DFT results

When hexagonal CaAg2 (space group P6/mmm, No. 191) is calculated with r²SCAN, the imaginary part of the interband dielectric function at 0.5 eV is 16, the imaginary part of the interband dielectric function at 0.75 eV is 3.9, the imaginary part of the interband dielectric function at 1 eV is 6.8, the imaginary part of the interband dielectric function at 1.25 eV is 25, the imaginary part of the interband dielectric function at 1.5 eV is 17 and the imaginary part of the interband dielectric function at 2 eV is 10.